Task: estimate the r²SCAN result for Fe$_2$Ni$_9$Cu (space group P4/mmm).
Answer: ρ 9.04 g/cm^3, energy above the convex hull of competing phases 14 meV/atom, energy of cohesion 4.65 eV atom⁻¹ and DOS at E$_F$ 0.64 per eV per atom

Task: estimate the rev-vdW-DF2 result for ZrMo2O8 (space group C2/m).
Answer: ρ 3.89 g/cm^3 and energy above the convex hull of competing phases 14 meV/atom
Measurements on ZrMo2O8 (phase not stated) find a density of 3.9 g/cm³.

Q: What does r²SCAN give for Ca$_2$Ga$_2$O$_5$ (space group Pbca)?
A: The ρ is 4.37 g/cm^3, the energy above the convex hull of competing phases is 5 meV/atom and the energy of cohesion is 5.31 eV atom⁻¹.

Q: What does r2SCAN+D4 give for AgBiO$_2$ (space group P2$_1$/m)?
A: The ρ is 8.26 g/cm^3 and the energy above the convex hull of competing phases is 23 meV/atom.

Q: What does r²SCAN give for Zr2NiAs (space group P21/m)?
A: The ρ is 7.43 g/cm^3, the energy above the convex hull of competing phases is -17 meV/atom, the energy of cohesion is 5.65 eV atom⁻¹ and the DOS at E$_F$ is 0.62 per eV per atom.

Task: estimate the PBEsol result for Sr$_5$Tl$_3$ (space group I4/mcm).
Answer: ρ 5.77 g/cm^3, energy above the convex hull of competing phases 28 meV/atom and DOS at E$_F$ 1.12 per eV per atom

Task: estimate the r2SCAN+U result for hexagonal SrNiO3 (space group P63/mmc).
Answer: ρ 5.44 g/cm^3 and energy above the convex hull of competing phases 17 meV/atom

Task: estimate the r²SCAN result for Ir$_2$HfSi (space group Pnma).
Answer: ρ 16.01 g/cm^3, energy of cohesion 7.31 eV atom⁻¹ and DOS at E$_F$ 0.54 per eV per atom

Q: What does r²SCAN give for YNi$_3$Ge$_2$ (space group P6/mmm)?
A: The ρ is 7.72 g/cm^3, the energy above the convex hull of competing phases is 89 meV/atom, the energy of cohesion is 4.84 eV atom⁻¹ and the DOS at E$_F$ is 0.66 per eV per atom.

Q: What does PBEsol give for La4As3 (space group I-43d)?
A: The ρ is 6.92 g/cm^3, the energy above the convex hull of competing phases is -29 meV/atom and the DOS at E$_F$ is 1.02 per eV per atom.

Q: What does revTPSS give for M6C carbide (W$_3$Fe$_3$C)?
A: The ρ is 14.78 g/cm^3 and the DOS at E$_F$ is 0.70 per eV per atom.

Q: What does HSE06 give for Ba3CaCr4(PO4)8 (space group C2)?
A: The ρ is 3.77 g/cm^3 and the energy above the convex hull of competing phases is 47 meV/atom.

Task: estimate the r²SCAN result for Fe3Rh4Ge (space group P4/mmm).
Answer: ρ 10.15 g/cm^3, energy above the convex hull of competing phases 20 meV/atom, energy of cohesion 5.26 eV atom⁻¹ and DOS at E$_F$ 0.37 per eV per atom

Q: What does PBEsol give for Cd$_2$GaBi$_5$ (space group Cm)?
A: The ρ is 9.72 g/cm^3, the energy above the convex hull of competing phases is 81 meV/atom and the DOS at E$_F$ is 0.36 per eV per atom.

Task: estimate the r²SCAN result for BaRuB (space group P4/nmm).
Answer: ρ 5.36 g/cm^3, energy above the convex hull of competing phases -4 meV/atom and DOS at E$_F$ 0.55 per eV per atom

Q: What does r²SCAN give for Sr4Ti3O10 (space group I4/mmm)?
A: The ρ is 5.06 g/cm^3, the energy above the convex hull of competing phases is -1 meV/atom and the energy of cohesion is 6.32 eV atom⁻¹.